NaBi3O3SICl (P2_1/m) was studied in HSE, where its computed band gap equals 1.56 eV. Within r²SCAN, Be4GeSi3N8 (P1) is found to have an atomic volume of 8.5 Å³/atom.